Simulation summary

According to PBEsol, a (11-20)-oriented polar LiO3Os surface (10.1 Å film) has a calculated electronic band gap of 0.00 eV.
At the PBE level, a (010)-oriented ordered Hf0.4Zr0.6N surface (No. 71) (4.5 Å film) shows a calculated electronic band gap of 0.00 eV.
According to WC, a (010)-oriented N3NbTiZr surface (No. 44) (6.6 Å film) has a calculated electronic band gap of 0.00 eV.
According to PBEsol, the (010) surface of Nb2AsP (Pc) (14.3 Å film) (remark: doubtful: the gap is so narrow that the bands may be crossed or inverted) has a calculated electronic band gap of 0.03 eV.
According to PBEsol, ordered GaP0.75As0.25 (No. 8) has a calculated electronic band gap of 1.32 eV. Measurements on GaP0.75As0.25 (alloy, F-43m) find a band gap of 2.12 eV (300 K, indirect, single-crystal epitaxial film, optical measurement).
At the HSEsol level, AlAs3Ga2InSb (No. 8) shows a calculated electronic band gap of 0.80 eV.
At the PBE level, a (001)-oriented B3V2 surface (No. 63) (6.0 Å film) shows a calculated electronic band gap of 0.00 eV.
According to HSE06@PBE, AlAsGaN (No. 8) has a calculated electronic band gap of 2.03 eV.